Simulation summary

[DFT (PBEsol)] tetragonal ReFe3Gd4Si4 (space group I-42m): formation energy = -0.6 eV per atom